[PBEsol] O6 Si2 Zr1 (C2, No. 5): static k value = 5.3